{"formula": "GdCuZn2", "sg": "Pnma", "xc": "r²SCAN+rVV10", "enthalpy of formation [eV per atom]": -0.29}
{"formula": "YRh3P2", "sg": "C2/m", "xc": "r2SCAN meta-GGA", "bulk modulus B [GPa]": 188}
{"formula": "alpha-lead dioxide", "sg": "Pbcn", "xc": "r2SCAN meta-GGA", "bulk modulus B [GPa]": 125, "experimental value": "bulk modulus 141 GPa (II)"}
{"formula": "Zr16AlSi7", "sg": "I422", "xc": "r2SCAN meta-GGA", "enthalpy of formation [eV per atom]": -0.77}